bare AlN(10-10) surface, C atom (in C9H17N2Zr; bonded to 3 H and N; one of 4 alike) of reacted ZrCp(NMe2)3 (split into C9H17N2Zr (on Al and N) and C2H6N (on Al)), areal coverage of 0.59 per square nanometer; PBEsol ΔSCF on r2SCAN+rVV10 geometries (remark: its lab check passed, but had no case like this; other products may be lower); binding energy E_b of the carbon 1s level with respect to the vacuum level of the surface without adsorbates (calibrated to one measured line): 290.49 eV
bare anatase TiO2(101) slab, ordered monolayer of the carboxylic acid C13H23F3O2 (R-COOH → RCOO* + H*, R = 12,12,12-trifluorododecyl, H* on a surface anion); rev-vdW-DF2 (remark: not checked against measurements; a small difference, which magnifies errors); energy change per molecule added on taking the packing density from 2.58 to 3.45 per nm² (negative if energy is released): -2.3 eV
diamond-cubic Ge (Fd-3m), Ga_{Ge}–V_{Ge} pair, at the measured lattice, charge 0, spin 1/2, about Cs symmetry, nucleus: Ge with 4 Ge at 2.45 to 2.48 Å, 2.48 Å from the atom with the most spin, mean of 2 alike; DD-PBE0 on HSE06 geometries (remark: sensitive to the k-mesh; rough, as it's sensitive to the k-mesh; the isotropic part lacks core polarization); isotropic ⁷³Ge hyperfine constant: -8.02 MHz; ⁷³Ge axial hyperfine parameter b (defined by A∥ = a + 2b): -2.14 MHz
amorphous In-Ga-Zn oxide (In:Ga:Zn = 3:2:1), In atom (bonded to 6 O at 2.08 to 2.65 Å), defect-free, quenched sample 6; r2SCAN (remark: such values missed their lab check, which had only other elements; a learned potential made the glass; the sign means little, as η is near 1); ¹¹⁵In NQCC (C_Q): 140 MHz; η_Q: 0.90
ferroelectric orthorhombic HfO2, F_{O}–La_{Hf} pair, charge -1, spin 1/2, on the O site with 3 Hf at a mean 2.10 Å, about C1 symmetry, nucleus: Hf with 7 O at 2.03 to 2.26 Å, 5.74 Å from the atom with the most spin; PBEsol on HSE06 geometries (remark: hardly checked against measurements for such a metal; this charge is never the stable one; the electron may be partly the host's own; the orbital term is left out, and may be large; the isotropic part lacks core polarization); A_iso(¹⁷⁷Hf): 16.2 MHz; ¹⁷⁷Hf anisotropic hyperfine parameter b (A∥ = a + 2b): 0.45 MHz
the reaction MoOF4* → MoF4* + O* on Mo(110) precovered with 14.3 Zn per nm², 1.12 nm² cell; RPBE//rev-vdW-DF2 (remark: DFT didn't follow the whole path; it binds differently on the clean surface); E_TS(covered) − E_TS(clean), both relative to the gas phase: 3.48 eV
germanium dangling bond with two Ge neighbors and one O neighbor, near the interface between Ge(001) and HfO2, 0.4 Å into the Ge from interface 2, the lower (001) face of Ge against HfO2, total charge 0, reaction: among the atoms of Ge-H + HF, a step that breaks Ge-H, O-Hf, Hf-O, O-H and Hf-F and forms Ge-F, Hf-O and H-H; RPBE (remark: one path at one site in one model; a more direct path may be much lower; an end point may not be fully relaxed; may include a change elsewhere in the stack; more than one step, with one saddle converged; the path dips below its start; not checked against measurements); forward activation energy: 1.14 eV
gaseous PtO3, name: platinum trioxide; G0W0@ωB97X-D3(BJ)//ωB97X-D3(BJ) (remark: not checked against measurements); BE of occupied level 1 (levels counted from the highest, degeneracies grouped): 11.5 eV; BE of occupied level 2 (levels counted from the highest, degeneracies grouped): 11.8 eV; BE of occupied level 3 (levels counted from the highest, degeneracies grouped): 12.5 eV; BE of occupied level 4 (levels counted from the highest, degeneracies grouped): 12.6 eV; BE of occupied level 5 (levels counted from the highest, degeneracies grouped): 12.9 eV; BE of occupied level 6 (levels counted from the highest, degeneracies grouped): 13.2 eV